Simulation summary

Formula & Case & Functional & Remark & Result \\
\hline
aqueous [Cu(C2H3N3)(H2O)2]⁺ & T-shaped, singlet, ligand bound by 1 ring N, protonated at ring N; ligand, in any protonation state: 1,2,3-triazole & ωB97M-V/SMD//B3LYP-D4 with no outer waters & - & IAO-derived charge on the copper atom 0.73 e; intrinsic atomic orbital charge on the 1,2,3-triazole ligand 0.15 e; average net charge per water ligand from IAO population analysis 0.06 e; maximum hydrogen IAO charge 0.443 e \\
[CuF(OH)(H$_{2}$O)$_{3}$] in aqueous solution & square pyramidal, doublet & ωB97M-V/SMD//B3LYP-D4 with no outer waters & - & IAO-derived charge on the copper atom 1.45 e; q$_{IAO}$(F ligand) -0.85 e; average net charge per water ligand from IAO population analysis 0.06 e; IAO charge on the hydroxide ligand -0.79 e; maximum hydrogen IAO charge 0.432 e; spin population ρ$_{s}$(Cu) 0.77 \\
Cu(C$_{2}$H$_{7}$NO)$_{2}$⁺ (aq) & linear, singlet, ligand bound by 2 amine N, protonated at alcohol O ×2; ligand, in any protonation state: ethanolamine & ωB97M-V/SMD//B3LYP-D4 with no outer waters & - & IAO-derived charge on the copper atom 0.66 e; mean intrinsic atomic orbital charge per ethanolamine ligand 0.17 e; maximum hydrogen IAO charge 0.419 e \\
[Cu(C$_{3}$H$_{10}$N$_{2}$)(H$_{2}$O)$_{3}$]²⁺ in aqueous solution & square pyramidal, doublet, ligand bound by 2 amine N; ligand, in any protonation state: 1,3-diaminopropane & ωB97M-V/SMD//B3LYP-D4 with no outer waters & a structure keeps a stray imaginary mode & IAO-derived charge on the copper atom 1.37 e; intrinsic atomic orbital charge on the 1,3-diaminopropane ligand 0.4 e; average net charge per water ligand from IAO population analysis 0.08 e; maximum hydrogen IAO charge 0.440 e; spin population ρ$_{s}$(Cu) 0.69 \\
[Cu(CO$_{3}$)(H$_{2}$O)$_{2}$]- (solvent: water) & T-shaped, singlet, ligand bound by 1 O; ligand, in any protonation state: carbonate & ωB97M-V/SMD//B3LYP-D4 with no outer waters & - & IAO-derived charge on the copper atom 0.72 e; partial charge of the coordinated CO$_{3}$ group in the intrinsic atomic orbital basis -1.71 e; average net charge per water ligand from IAO population analysis 0.00 e; maximum hydrogen IAO charge 0.442 e \\
[Cu(CN)$_{2}$(H$_{2}$O)$_{2}$]- (solvent: water) & roughly seesaw, singlet, ligand bound by 2 C; ligand, in any protonation state: cyanide & ωB97M-V/SMD//B3LYP-D4 with no outer waters & - & IAO-derived charge on the copper atom 0.61 e; average CN ligand charge (IAO) -0.83 e; average net charge per water ligand from IAO population analysis 0.03 e; maximum hydrogen IAO charge 0.416 e \\
aqueous [Cu(C7H5O2)(H2O)2] & T-shaped, singlet, ligand bound by 1 carboxyl O; ligand, in any protonation state: benzoate & ωB97M-V/SMD//B3LYP-D4 with no outer waters & - & IAO-derived charge on the copper atom 0.73 e; intrinsic atomic orbital charge on the benzoate ligand -0.77 e; average net charge per water ligand from IAO population analysis 0.02 e; maximum hydrogen IAO charge 0.442 e \\
[Cu(N$_{2}$H$_{4}$)(H$_{2}$O)$_{5}$]²⁺ in aqueous solution & octahedral, doublet, ligand bound by 1 amine N; ligand, in any protonation state: hydrazine & ωB97M-V/SMD//B3LYP-D4 with no outer waters & - & IAO-derived charge on the copper atom 1.43 e; partial charge of the coordinated N$_{2}$H$_{4}$ group in the intrinsic atomic orbital basis 0.25 e; average net charge per water ligand from IAO population analysis 0.06 e; maximum hydrogen IAO charge 0.441 e; spin population ρ$_{s}$(Cu) 0.76 \\
[Cu(C$_{6}$H$_{4}$O$_{2}$)$_{2}$]²⁻(aq) & square planar, doublet, ligand bound by 4 phenolic O; ligand, in any protonation state: catecholate & ωB97M-V/SMD//B3LYP-D4 with no outer waters & - & IAO-derived charge on the copper atom 1.36 e; mean intrinsic atomic orbital charge per catecholate ligand -1.68 e; spin population ρ$_{s}$(Cu) 0.70 \\
aqueous [Cu(C6H6NO6)(H2O)]²⁻ & roughly tetrahedral, singlet, ligand bound by 1 amine N and 2 carboxyl O; ligand, in any protonation state: nitrilotriacetate & ωB97M-V/SMD//B3LYP-D4 with no outer waters & - & IAO-derived charge on the copper atom 0.72 e; intrinsic atomic orbital charge on the nitrilotriacetate ligand -2.70 e; net charge on the water ligand from IAO population analysis -0.02 e; maximum hydrogen IAO charge 0.418 e \\
[Cu(C$_{7}$H$_{6}$N$_{2}$)(OH)] in aqueous solution & linear, singlet, ligand bound by 1 ring N, protonated at ring N; ligand, in any protonation state: benzimidazole & ωB97M-V/SMD//B3LYP-D4 with no outer waters & - & IAO-derived charge on the copper atom 0.67 e; intrinsic atomic orbital charge on the benzimidazole ligand 0.15 e; IAO charge on the hydroxide ligand -0.82 e; maximum hydrogen IAO charge 0.376 e \\
aqueous [Cu(HSO4)(H2O)3] & distorted seesaw, singlet, ligand bound by 1 sulfuryl O, protonated at sulfuryl O; ligand, in any protonation state: sulfate & ωB97M-V/SMD//B3LYP-D4 with no outer waters & - & IAO-derived charge on the copper atom 0.74 e; intrinsic atomic orbital charge on the hydrogen sulfate ligand -0.98 e; average net charge per water ligand from IAO population analysis 0.08 e; maximum hydrogen IAO charge 0.439 e \\